Simulation summary

PBEsol gives randomly placed Au vacancies in AuAl2 (Fm-3m) (5.8 per 100 lattice sites, or 17% of the Au sites) (remark: many defects may have changed form on relaxing) a density of states at the Fermi level of 0.31 states/(eV atom).
ωB97M(2)//PBE0-D3(BJ) gives the gas-phase reaction Nb(NtBu)(NEt2)3 + HF → Nb(NtBu)F(NEt2)2 + HNEt2 (remark: not checked against measurements) a reaction enthalpy at 298 K of -94.6 kJ mol⁻¹.
rev-vdW-DF2 predicts that the reaction CH2* → CH* + H* on Al-terminated θ-CuAl2(001) (remark: this method missed its lab check; the surface itself rearranges) has an activation energy from the adsorbed reactant of 1.38 eV.
LAK on r2SCAN geometries gives an O atom (bonded to 1 In, 1 Ga and 1 Zn at 1.81 to 2.16 Å) in amorphous indium gallium zinc oxide with an atomic ratio of In:Ga:Zn = 1:1:2 (defect-free, melt-quenched sample 1) (remark: such values missed their lab check; a learned potential made the glass) a NQCC C_Q for ¹⁷O of 4.37 MHz.
RPBE ΔSCF on r2SCAN+rVV10 geometries gives a surface Ti atom (bonded to 5 N, and to N of the adsorbate; level with the adsorbate-free surface's top heavy atom; one of 3 alike) beside intact adsorbed Ta(NMe2)5 on clean (100) surface of TiN (surface coverage 0.86 nm⁻²) (remark: its lab check passed, but had no case like this) a Ti 2p3/2 BE shift from the substrate signal of 0.15 eV.
HSE06-D3(BJ)//r2SCAN+rVV10 predicts that the reaction GeH4(g) → GeH3* + H* (dissociative adsorption; GeH3 goes to the Ge atom and H to the Si atom) at the two atoms of one dimer (bare Ge and bare Si) on clean Ge(001)-2×1 (2.56 nm² cell) (remark: r2SCAN+rVV10 missed its lab check on barriers) has a surface reaction barrier from the adsorbed reactant, E_act of 0.53 eV, an E_TS − E(separated reactants) of -0.02 eV, a reverse reaction barrier of 2.00 eV and an overall reaction barrier, maximum energy rise from any state to a subsequent state of 0.53 eV.
HSE06 on r2SCAN+rVV10 geometries predicts that a free-standing (100) film of 6 cation layers cut from monoclinic (P21/c) Hf0.5Zr0.5O2 (Hf and Zr in alternate planes, with 1 HCl taken up on each face per 27 Å² cell) (remark: not checked against measurements; sensitive to the arrangement of H; the k-mesh can miss a band edge) has a depth of the valence band maximum below the higher of the two surface vacuum levels of 8.99 eV, an ionisation potential referenced to the lower of the two faces' vacuum levels of 8.94 eV, an electron affinity E_ea of the termination with the higher vacuum energy of 4.06 eV, an electron affinity χ at the face with the lower vacuum level of 4.01 eV and a computed VBM–CBM gap (counting any surface states) of 4.9 eV.
DD-RSH-CAM gives the point defect Pt(Al) in corundum (aluminium oxide) a shortest Pt–O bond length, q = 0 of 1.99 Å, a displacement of Pt from the lattice site in charge state 0 of 0.03 Å, a shortest Pt–O bond length, q = -1 of 2.09 Å, a displacement of Pt from the lattice site in charge state -1 of 0.08 Å, a shortest Pt–O bond length, q = -2 of 2.00 Å and a displacement of Pt from the lattice site in charge state -2 of 0.69 Å.
r2SCAN+rVV10 gives butyl(dimethylamino)dimethylsilane adsorbed on amorphous Si3N4 surface with 4.3 NH2 nm⁻² and 4.3 NH nm⁻² (A = 2.33 nm² per cell) (remark: one patch of a glass that a learned potential made; the slab has a lower form) a Δμ per cell on adsorption (positive for positive end outward) of 0.09 e Å, a shift in the adsorption energy due to zero-point vibrations of 0.06 eV and an entropy of adsorption in the harmonic approximation at 250 °C and 1 bar of -213 J/(mol K).
r2SCAN-D4//ωB97X-D3(BJ) gives the gas-phase ion-pair formation e⁻ + GeCl3(OMe) → GeCl3⁻ + OCH3⁺ (rearranged) + e⁻ (remark: not checked against measurements) an E_th (thermochemical, 0 K) of 7.07 eV.
r²SCAN gives an unsupported nanowire of diameter 1.28 nm with its axis along [110], made of tantalum monoarsenide (No. 109) (36 atoms per unit cell, composition Ta18As18) (remark: this method missed its lab check on elements' work functions; partly reconstructed from the ideal cut) a work function of 4.47 eV.
transition-state theory with Eckart tunneling on PBE0-D3(BJ)//ωB97X-D3(BJ) gives the gas-phase silylation Rh(EtCp)(chd) + SiH4 → Rh(SiH3)(chd) + EtCpH (EtCpH: 1-ethylcyclopentadiene, chd: 1,3-cyclohexadiene) (remark: not checked against measurements; part of the path wasn't followed, so the barrier may be higher) a log₁₀[k_∞(100 °C)/(cm³ molec⁻¹ s⁻¹)] of -32.6, a log₁₀[k_∞(200 °C)/(cm³ molec⁻¹ s⁻¹)] of -27.0, a log₁₀[k_∞(300 °C)/(cm³ molec⁻¹ s⁻¹)] of -24.0 and a log₁₀[k_∞(400 °C)/(cm³ molec⁻¹ s⁻¹)] of -22.3.
rev-vdW-DF2//r2SCAN+rVV10 gives initially bare Ir(111), after adsorbing 15.7 S per nm² (0.76 nm² cell) (remark: a rebuilt layer, which a real surface needn't reach; r2SCAN+rVV10 missed its lab check on level shifts) a work function Φ of 5.52 eV and a change in work function from the unmodified surface of -0.25 eV.
ωB97X-D3(BJ) gives gaseous IrO2Br2 (name: dibromodioxoiridium) a Hirshfeld charge of the iridium atom of 0.55 e, a Hirshfeld partial charge on each oxygen atom of -0.22 e, a Hirshfeld partial charge on each bromine atom of -0.06 e, a Hirshfeld spin population ρ_spin(Ir) of 0.37, an unpaired spin population on each oxygen from Hirshfeld analysis of 0.36 and an unpaired spin population on each bromine from Hirshfeld analysis of -0.05.
r²SCAN gives an H atom (neighbours Ga at 1.78 Å (which has 4 O); nearest O at 1.94 and 2.50 Å) at interstitial H (charge 0; as H on metal; nearest metals Ga at 1.8 Å, Zn at 2.6 Å, Zn at 2.7 Å, Ga at 2.7 Å and In at 3.1 Å) in amorphous indium gallium zinc oxide with an atomic ratio of In:Ga:Zn = 5:1:6 (remark: a learned potential made the glass; this form is never the stable one in HSE06) a s contribution to the local spin moment in the PAW sphere of 0.231 electrons.
harmonic transition-state theory on rev-vdW-DF2 gives the reaction C2H2* → 2 CH* on Al-terminated Al3Ta(110) (remark: this method missed its lab check on barriers) a log10 k_fwd (s⁻¹) at 200 °C of 5.1, a log10 k_fwd (s⁻¹) at 300 °C of 6.5, a log10 k_fwd (s⁻¹) at 400 °C of 7.6, a log10 of the site-normalized backward rate constant in s⁻¹ at unit coverages, 300 °C of 7.0 and a log10 of the reactive sticking coefficient at 300 °C of 0.0.